First-principles data

- one NH<sub>3</sub> molecule on free-standing nanoporous graphene (one C6 ring removed, 6 pore-edge C atoms replaced by N): transition-state theory on rev-vdW-DF2 on r2SCAN+rVV10 geometries (remark: not checked against measurements; rough, by a factor of ten or more; no tunnelling) base-10 logarithm of the membrane-crossing rate per opening in s⁻¹ from the gas phase at 1 bar and 25 °C 3.3, base-10 logarithm of the membrane-crossing rate per opening in s⁻¹ from the gas phase at 1 bar and 400 °C 4.2